crystal; system; method; remark; result
amorphous SiO2 surface with an OH density of 4.1 nm⁻²; "reaction [C2H3O2]* + Ru(EtCp)(NC4H4) → EtCp* + [C2H3O2]Ru(NC4H4) (Ru(EtCp)(NC4H4) = (ethylcyclopentadienyl)(pyrrolyl)ruthenium) at a full inhibitor layer of acetic acid (bound by AcOH + OH* → C2H3O2* + H2O; 3.4 per nm²), less one molecule per cell,, 1.45 nm² periodic slab model"; HSE06-D3(BJ)//r²SCAN+rVV10; "not checked against measurements; from a constrained structure, not a true saddle; one patch of a glass that a learned potential made; the slab has a lower form"; "ETS relative to the separated reactants 2.67 eV; barrier height measured from the adsorbed state 3.81 eV"
gas-phase dissociation AlMe2(CH2Ph)⁻ → AlMe(CH2Ph) + CH3⁻; -; ωB97M-V//ωB97X-D3(BJ); not checked against measurements; dissociation energy at 0 K 3.67 eV
Ru(C2H5O7P2)(OH)(H2O)3⁻ (aq); "octahedral, doublet, ligand bound by 2 phosphoryl O, protonated at alcohol O and phosphoryl O; ligand, in any protonation state: 1-hydroxyethane-1,1-diphosphonate"; B3LYP-D4/C-PCM with 12 explicit outer waters; -; "mean Ru–O_phosphoryl distance 2.057 Å; mean Ru–OH bond distance 1.959 Å; average Ru–O distance to the coordinated water molecules 2.103 Å; number of hydrogen bonds donated to outer-sphere water molecules 5; number of hydrogen bonds donated to the solute by outer-shell water molecules 9"
aqueous cleavage of the Si-O bond of Si(OPO(OH)2)(OSiH3)2-OSiH3 (a cluster model of SiO2) by acid hydrolysis with H3O⁺; microsolvated by 3 extra waters, 1 mol/L etchant, associative route; r²SCAN-D4/SMD//B3LYP-D4; "this method missed its lab check; probably too high, as the hydronium must stay beside the bond"; "ΔGRC relative to isolated reactants (T = 25 °C) -1.2 kJ mol⁻¹; G_rel of the 1st TS (forming Si–O bond, 25 °C, zero at separated reactants) 55.7 kJ mol⁻¹; free-energy difference at 25 °C (first intermediate, an adduct, minus separated reactants) 49.3 kJ mol⁻¹; ΔG of TS2 vs. separated reactants (H transfer, 25 °C) 59.8 kJ mol⁻¹; Gibbs free energy change from the separated reactants to the second intermediate, an adduct, at 25 °C 61.2 kJ mol⁻¹; ΔG‡ for Si-O cleavage with H transfer via TS3 measured from the separated reactants at 25 °C 60.1 kJ mol⁻¹"
fluorinated wurtzite ZnO(0001), with 5.6 bridging F per nm², after replacing 3.7 O per nm² by 2 F each; reaction O(surface) + F2(g) → 2 F(surface) + 1/2 O2(g), 1.08 nm² cell; HSE06//r²SCAN+rVV10; "not checked against measurements; the polar slab has an unscreened field"; avg. reaction energy, zero to current coverage -4.74 eV
defect of charge +2 consisting of holes self-trapped as a peroxide in an amorphous oxide of indium, gallium and zinc in the atomic ratio 2:3:1; on atoms no more than a few Å from an O site at the VB top that originally had 1.90 Å Ga–O, 1.96 Å Zn–O and 2.09 Å In–O bonds; r²SCAN; "a learned potential made the glass; not checked against measurements, and a related check on crystals missed; one site in one model"; "Ec − ε(2+/0) 1.58 eV; ε(2+/0) − Ev 0.10 eV"
pristine Si(001)(2×1); band of the Ge-H stretch of GeH bonded to Ge and two Si (one mode per cell) at the reacting site after the step PH3(g) → PH2* + H* (at the two atoms of one dimer (bare Ge and bare Ge)), slab model with a cell area of 2.4 nm²; r²SCAN+rVV10; the product may have lower forms; "vibrational frequency in the harmonic approximation 2082 cm⁻¹; Morse-estimated fundamental ν01 2002 cm⁻¹; harmonic wavenumber with deuterium substituted for hydrogen 1482 cm⁻¹"
methylated silica glass (SiCOH) with equal numbers of methyl groups and Si atoms (simulation cell Si22C22O33H66); reaction Si-O + H2 → Si-H + H-O of one molecule with one Si-O bond, single site chosen for a low-energy transition state: bond length 1.63 Å, Si under attack with 3 O and 1 C neighbors, departing O with 2 Si neighbors and a bond angle of 132°; transition-state theory on r²SCAN+rVV10; "not checked against measurements; the glass is a bond-switching model; may be several orders of magnitude too high; no tunnelling or back reaction"; "log₁₀ of the elementary-step rate constant in s⁻¹ once the molecule has reached the bond, at 25 °C -33.5; log10 of the rate in s⁻¹, normalized per bond, at the equilibrium gas loading for 1 bar and 25 °C -35.5"
regular Si-O bond near the interface of nitrided SiO2 on 4H-SiC(11-20); 0.7 Å into the amorphous SiO2 from interface 1, total charge 0, reaction: Si-O + HF → Si-F + H-O; RPBE + transition-state theory with a kT/h prefactor; "one path at one site in one model; an end point may not be fully relaxed; not checked against measurements"; "order of magnitude, log10(k/s⁻¹), of the forward rate with zero-point vibrational energy correction at 125 °C 0.5; order of magnitude, log10(k/s⁻¹), of the forward rate with zero-point vibrational energy correction at 400 °C 5.8"
gas-phase reaction Zn(acnac)2 → Zn(acnac) + acnac; acnac: 4-methylamino-3-penten-2-onato; a collision-limit estimate on ωB97M(2)//PBE0-D3(BJ); not checked against measurements; "log10 k∞ (s⁻¹), upper bound, 200 °C -24.8; log10 k∞ (s⁻¹), upper bound, 300 °C -16.8; log10 k∞ (s⁻¹), upper bound, 400 °C -11.2"
CO2 adsorbed on β-Si3N4(0001) carrying 6.0 F atoms and 6.0 NH groups per square nanometre; undissociated, 0.67 molecules/nm²; rev-vdW-DF2//r²SCAN+rVV10; not checked against measurements; E_ads (negative for stable adsorption) -0.19 eV
MoOCl4* + Si* → MoOCl3* + SiCl* over Mo(110) at an Si precoverage of 10.7 per nm²; periodic surface cell of 1.12 square nanometres; harmonic transition-state theory on RPBE//rev-vdW-DF2; "the surface itself rearranges; an adsorbed state may be short-lived; it may split as it lands; a ligand has nearly left the adsorbed molecule; only an estimate, as no saddle converged; may be too fast, as any rise to the separated fragments isn't counted"; "log10 of the forward rate constant in site⁻¹ s⁻¹ at 200 °C and unit coverages 5.8; log10 of the forward rate constant in site⁻¹ s⁻¹ at 300 °C and unit coverages 6.9; log10 of the forward rate constant in site⁻¹ s⁻¹ at 400 °C and unit coverages 7.7"